First-principles data

Compound	Symmetry	Functional	Volume [Å³/atom]
LuB₃C₃	P-62m	DFT (r2SCAN)	10.9